Computed values

r2SCAN+U run on orthorhombic MnAm2SbO7 (Imma) finished: nearest-neighbour bond length d(Sb–O) = 1.98 Å, nearest-neighbour bond length d(Mn–O) = 2.01 Å, nearest-neighbour bond length d(Am–O) = 2.24 Å
r2SCAN run on tetragonal TmAu2 (I4/mmm) finished: Au–Au nearest-neighbor distance = 2.93 Å, nearest-neighbour bond length d(Tm–Au) = 2.98 Å
r2SCAN+U run on trigonal CsNp(PO4)2 (P-3) finished: nearest-neighbour bond length d(P–O) = 1.48 Å, nearest-neighbour bond length d(Np–O) = 2.14 Å, nearest-neighbour bond length d(Cs–O) = 3.22 Å
r2SCAN run on monoclinic ordered Rb0.5K0.5O3 (C2/m) finished: O–O nearest-neighbor distance = 1.27 Å, nearest-neighbour bond length d(K–O) = 2.74 Å, nearest-neighbour bond length d(Rb–O) = 2.82 Å
r2SCAN+rVV10 run on KAgNpBr6 (P-31c) finished: nearest-neighbour bond length d(Np–Br) = 2.77 Å, nearest-neighbour bond length d(Ag–Br) = 2.86 Å, nearest-neighbour bond length d(K–Br) = 3.20 Å
r2SCAN run on tetragonal La15YIn4 (P4/mmm) finished: La–La nearest-neighbor distance = 3.54 Å, nearest-neighbour bond length d(La–In) = 3.58 Å, nearest-neighbour bond length d(La–Y) = 3.62 Å
r2SCAN+rVV10 run on Fr2InCl4 (I4/mmm) finished: nearest-neighbour bond length d(In–Cl) = 2.66 Å, nearest-neighbour bond length d(Fr–Cl) = 3.50 Å
r2SCAN run on orthorhombic Hf2ZrIrN (Cmcm) finished: nearest-neighbour bond length d(Hf–N) = 2.27 Å, nearest-neighbour bond length d(Zr–N) = 2.30 Å, nearest-neighbour bond length d(Hf–Ir) = 2.73 Å
r2SCAN run on orthorhombic YZrNi2 (Amm2) finished: Ni–Ni nearest-neighbor distance = 2.60 Å, nearest-neighbour bond length d(Zr–Ni) = 2.66 Å, nearest-neighbour bond length d(Y–Ni) = 2.73 Å
r2SCAN run on orthorhombic Ti2Pd8As (Immm) finished: nearest-neighbour bond length d(Pd–As) = 2.37 Å, Pd–Pd nearest-neighbor distance = 2.67 Å, nearest-neighbour bond length d(Ti–Pd) = 2.70 Å
r2SCAN+rVV10 run on orthorhombic Ba3Ta2O7 (Cmmm) finished: nearest-neighbour bond length d(Ta–O) = 1.93 Å, nearest-neighbour bond length d(Ba–O) = 2.85 Å
r2SCAN run on Cs2In2(Te4O10)(TeO3)2 (P-1) finished: nearest-neighbour bond length d(Te–O) = 1.86 Å, nearest-neighbour bond length d(In–O) = 2.16 Å, nearest-neighbour bond length d(Cs–O) = 2.99 Å
r2SCAN+rVV10 run on orthorhombic FrBaAs (Pnma) finished: nearest-neighbour bond length d(Ba–As) = 3.27 Å, nearest-neighbour bond length d(Fr–As) = 3.76 Å
r2SCAN+rVV10 run on monoclinic CsNaZnTe2 (C2/c) finished: nearest-neighbour bond length d(Zn–Te) = 2.66 Å, nearest-neighbour bond length d(Na–Te) = 3.02 Å, nearest-neighbour bond length d(Cs–Te) = 3.87 Å
r2SCAN run on rhombohedral Sc4ZnAl3 (R-3m) finished: nearest-neighbour bond length d(Sc–Zn) = 2.87 Å, nearest-neighbour bond length d(Sc–Al) = 2.89 Å
r2SCAN run on tetragonal ordered YCu2Ge0.5Si1.5 (P-4m2) finished: nearest-neighbour bond length d(Cu–Si) = 2.31 Å, nearest-neighbour bond length d(Cu–Ge) = 2.42 Å, nearest-neighbour bond length d(Y–Si) = 3.05 Å
r2SCAN run on monoclinic La2PdPtAu (P2_1/m) finished: nearest-neighbour bond length d(Pd–Pt) = 2.75 Å, nearest-neighbour bond length d(Pd–Au) = 2.86 Å, nearest-neighbour bond length d(La–Pt) = 2.97 Å, nearest-neighbour bond length d(La–Pd) = 3.01 Å
r2SCAN run on tetragonal Sr2MgCu3Sb4 (P-4m2) finished: nearest-neighbour bond length d(Cu–Sb) = 2.59 Å, nearest-neighbour bond length d(Mg–Sb) = 2.81 Å, nearest-neighbour bond length d(Sr–Cu) = 3.51 Å
r2SCAN run on tetragonal Sr2AuGa7 (P4mm) finished: Ga–Ga nearest-neighbor distance = 2.53 Å, nearest-neighbour bond length d(Au–Ga) = 2.57 Å, nearest-neighbour bond length d(Sr–Ga) = 3.33 Å
r2SCAN run on tetragonal Ca2Pt3CuGe4 (P-4m2) finished: nearest-neighbour bond length d(Pt–Ge) = 2.47 Å, nearest-neighbour bond length d(Cu–Ge) = 2.50 Å, nearest-neighbour bond length d(Ca–Ge) = 3.26 Å
r2SCAN run on tetragonal Ti2NiPt2CuZn2 (P-4m2) finished: nearest-neighbour bond length d(Ti–Ni) = 2.61 Å, nearest-neighbour bond length d(Ti–Pt) = 2.61 Å, nearest-neighbour bond length d(Cu–Zn) = 2.62 Å, nearest-neighbour bond length d(Pt–Zn) = 2.62 Å
r2SCAN+U run on cubic Tl2MnVF6 (Fm-3m) finished: nearest-neighbour bond length d(V–F) = 2.09 Å, nearest-neighbour bond length d(Mn–F) = 2.12 Å, nearest-neighbour bond length d(Tl–F) = 2.98 Å
r2SCAN run on cubic NaSrIrH6 (F-43m) finished: nearest-neighbour bond length d(Ir–H) = 1.67 Å, nearest-neighbour bond length d(Na–H) = 2.64 Å, nearest-neighbour bond length d(Sr–H) = 2.64 Å
r2SCAN+rVV10 run on orthorhombic La2SnTe5 (Pbam) finished: nearest-neighbour bond length d(Sn–Te) = 2.96 Å, nearest-neighbour bond length d(La–Te) = 3.24 Å